Compound & Space group & System & Functional & Heat of formation [eV/atom] \\
\hline
Sc2GaN3 & Imm2, no. 44 & - & r²SCAN & -1.4 \\
Ca2SnSiTe6 & P-1, no. 2 & - & r²SCAN & -0.8 \\
Pt2Ge3 & P63/mmc, no. 194 & no spin & r²SCAN & -0.4 \\
SiAs2S5 & R-3m, no. 166 & - & r2SCAN+rVV10 & -0.2 \\
YMg2O2(PO4) & P-1, no. 2 & - & r2SCAN+rVV10 & -3.2 \\
SmAlSF4 & C2/m & - & r2SCAN+rVV10 & -3.6 \\
Mn2Rh2S5 & C2/c, no. 15 & - & r2SCAN+rVV10 & -0.8 \\
NbFe2Rh3 & P4/nmm, no. 129 & - & r²SCAN & -0.3 \\